DFT results

GaCuTi (P6_3/mmc) | r²SCAN | imaginary dielectric function ε_2 (interband only) at 0.5 eV 24 | imaginary dielectric function ε_2 (interband only) at 0.75 eV 27 | imaginary dielectric function ε_2 (interband only) at 1 eV 28 | imaginary dielectric function ε_2 (interband only) at 1.25 eV 22 | imaginary dielectric function ε_2 (interband only) at 1.5 eV 24 | imaginary dielectric function ε_2 (interband only) at 2 eV 18
CuNi3La2Ge4 (P-4m2) | r²SCAN | imaginary dielectric function ε_2 (interband only) at 3 eV 11 | imaginary dielectric function ε_2 (interband only) at 5 eV 9.6
Al9Cu2La (I4_1/amd) | r²SCAN | imaginary dielectric function ε_2 (interband only) at 0.5 eV 197 | imaginary dielectric function ε_2 (interband only) at 0.75 eV 130 | imaginary dielectric function ε_2 (interband only) at 1 eV 94 | imaginary dielectric function ε_2 (interband only) at 1.25 eV 62 | imaginary dielectric function ε_2 (interband only) at 1.5 eV 44 | imaginary dielectric function ε_2 (interband only) at 2 eV 25
Pd9Y2La (R-3m) | r²SCAN | imaginary dielectric function ε_2 (interband only) at 3 eV 14 | imaginary dielectric function ε_2 (interband only) at 5 eV 6.8
W2V3Ti (P-3m1) | r²SCAN | imaginary dielectric function ε_2 (interband only) at 3 eV 24 | imaginary dielectric function ε_2 (interband only) at 5 eV 15
BiCa3Te4 (I4/mmm) | r2SCAN+rVV10 | imaginary dielectric function ε_2 (interband only) at 0.5 eV 0.25 | imaginary dielectric function ε_2 (interband only) at 0.75 eV 0.20 | imaginary dielectric function ε_2 (interband only) at 1 eV 0.14 | imaginary dielectric function ε_2 (interband only) at 1.25 eV 0.12 | imaginary dielectric function ε_2 (interband only) at 1.5 eV 0.09 | imaginary dielectric function ε_2 (interband only) at 2 eV 0.07
ZrNi9Al2 (P4/mmm) | r²SCAN | imaginary dielectric function ε_2 (interband only) at 3 eV 15 | imaginary dielectric function ε_2 (interband only) at 5 eV 7.9
CuRh4Hf3 (Pmmm) | r²SCAN | imaginary dielectric function ε_2 (interband only) at 3 eV 18 | imaginary dielectric function ε_2 (interband only) at 5 eV 13
LaAlSn2 (P4/mmm) | r²SCAN | imaginary dielectric function ε_2 (interband only) at 0.5 eV 116 | imaginary dielectric function ε_2 (interband only) at 0.75 eV 81 | imaginary dielectric function ε_2 (interband only) at 1 eV 49 | imaginary dielectric function ε_2 (interband only) at 1.25 eV 38 | imaginary dielectric function ε_2 (interband only) at 1.5 eV 31 | imaginary dielectric function ε_2 (interband only) at 2 eV 17
ordered LaTe0.75S0.25 (Cmmm) | r2SCAN+rVV10 | imaginary dielectric function ε_2 (interband only) at 3 eV 3.6 | imaginary dielectric function ε_2 (interband only) at 5 eV 8.0
Al7Mg (Fm-3m) | r²SCAN | imaginary dielectric function ε_2 (interband only) at 3 eV 7.5 | imaginary dielectric function ε_2 (interband only) at 5 eV 1.4
InZn4Sr5 (P4/mmm) | r²SCAN | imaginary dielectric function ε_2 (interband only) at 0.5 eV 61 | imaginary dielectric function ε_2 (interband only) at 0.75 eV 38 | imaginary dielectric function ε_2 (interband only) at 1 eV 17 | imaginary dielectric function ε_2 (interband only) at 1.25 eV 11 | imaginary dielectric function ε_2 (interband only) at 1.5 eV 11 | imaginary dielectric function ε_2 (interband only) at 2 eV 12
Ag4TeS (C2/c) | r²SCAN | imaginary dielectric function ε_2 (interband only) at 3 eV 6.6 | imaginary dielectric function ε_2 (interband only) at 5 eV 8.6
La6PSe5 (C2/m) | r2SCAN+rVV10 | imaginary dielectric function ε_2 (interband only) at 0.5 eV 27 | imaginary dielectric function ε_2 (interband only) at 0.75 eV 6.6 | imaginary dielectric function ε_2 (interband only) at 1 eV 3.1 | imaginary dielectric function ε_2 (interband only) at 1.25 eV 1.8 | imaginary dielectric function ε_2 (interband only) at 1.5 eV 1.5 | imaginary dielectric function ε_2 (interband only) at 2 eV 1.7
GaZnSr2 (P2_1/m) | r²SCAN | imaginary dielectric function ε_2 (interband only) at 0.5 eV 64 | imaginary dielectric function ε_2 (interband only) at 0.75 eV 37 | imaginary dielectric function ε_2 (interband only) at 1 eV 22 | imaginary dielectric function ε_2 (interband only) at 1.25 eV 22 | imaginary dielectric function ε_2 (interband only) at 1.5 eV 17 | imaginary dielectric function ε_2 (interband only) at 2 eV 9.5
Sc6CP2S3 (C2/m) | r²SCAN | imaginary dielectric function ε_2 (interband only) at 0.5 eV 8.4 | imaginary dielectric function ε_2 (interband only) at 0.75 eV 4.0 | imaginary dielectric function ε_2 (interband only) at 1 eV 2.7 | imaginary dielectric function ε_2 (interband only) at 1.25 eV 1.9 | imaginary dielectric function ε_2 (interband only) at 1.5 eV 1.6 | imaginary dielectric function ε_2 (interband only) at 2 eV 3.5
Zn4AuPt5 (P4/mmm) | r²SCAN | imaginary dielectric function ε_2 (interband only) at 0.5 eV 37 | imaginary dielectric function ε_2 (interband only) at 0.75 eV 26 | imaginary dielectric function ε_2 (interband only) at 1 eV 17 | imaginary dielectric function ε_2 (interband only) at 1.25 eV 15 | imaginary dielectric function ε_2 (interband only) at 1.5 eV 16 | imaginary dielectric function ε_2 (interband only) at 2 eV 16
Zr2Te3 (R-3) | r2SCAN+rVV10 | imaginary dielectric function ε_2 (interband only) at 0.5 eV 25 | imaginary dielectric function ε_2 (interband only) at 0.75 eV 23 | imaginary dielectric function ε_2 (interband only) at 1 eV 20 | imaginary dielectric function ε_2 (interband only) at 1.25 eV 16 | imaginary dielectric function ε_2 (interband only) at 1.5 eV 12 | imaginary dielectric function ε_2 (interband only) at 2 eV 10
ZnPd2Sr2 (Immm) | r²SCAN | imaginary dielectric function ε_2 (interband only) at 3 eV 6.1 | imaginary dielectric function ε_2 (interband only) at 5 eV 3.8
Ga2Pd6P (P-62m) | r²SCAN | imaginary dielectric function ε_2 (interband only) at 3 eV 10 | imaginary dielectric function ε_2 (interband only) at 5 eV 6.7
Nb3Ta2Zr (P4/mmm) | r²SCAN | imaginary dielectric function ε_2 (interband only) at 3 eV 16 | imaginary dielectric function ε_2 (interband only) at 5 eV 16
Hf2CBi (P6_3/mmc) | r²SCAN | imaginary dielectric function ε_2 (interband only) at 0.5 eV 38 | imaginary dielectric function ε_2 (interband only) at 0.75 eV 34 | imaginary dielectric function ε_2 (interband only) at 1 eV 25 | imaginary dielectric function ε_2 (interband only) at 1.25 eV 23 | imaginary dielectric function ε_2 (interband only) at 1.5 eV 22 | imaginary dielectric function ε_2 (interband only) at 2 eV 15
Ti4BiN2S (P-6m2) | r²SCAN | imaginary dielectric function ε_2 (interband only) at 3 eV 9.0 | imaginary dielectric function ε_2 (interband only) at 5 eV 10
Ru4Rh2Pt3 (C2/m) | r²SCAN | imaginary dielectric function ε_2 (interband only) at 0.5 eV 202 | imaginary dielectric function ε_2 (interband only) at 0.75 eV 162 | imaginary dielectric function ε_2 (interband only) at 1 eV 116 | imaginary dielectric function ε_2 (interband only) at 1.25 eV 82 | imaginary dielectric function ε_2 (interband only) at 1.5 eV 62 | imaginary dielectric function ε_2 (interband only) at 2 eV 39